Task: estimate the GGA-PBEsol result for NiAuIn2 [P-3m1].
Answer: minimum optical phonon frequency ω_min at the Γ point (imaginary modes negative) 105.9 1/cm

Task: estimate the r²SCAN result for Sr2BiSbO6 [R-3].
Answer: minimum optical phonon frequency ω_min at the Γ point (imaginary modes negative) 68.95 1/cm

Q: What does GGA-PBEsol give for GaY2BP4 [Pm]?
A: The minimum optical phonon frequency ω_min at the Γ point (imaginary modes negative) is 41.75 1/cm.

Task: estimate the PET-OMAD-S+D3(BJ) (machine-learned potential) result for 1T-hafnium diselenide (-2.4% uniaxial strain along [11-20], other dimensions held).
Answer: minimum optical phonon frequency ω_min at the Γ point (imaginary modes negative) 109.0 1/cm